Calculated properties

Crystal & Space group & Method & Formation energy from the elements [eV per atom] \\
\hline
MgPb3S2SeTe & I4mm & r2SCAN & -0.75 \\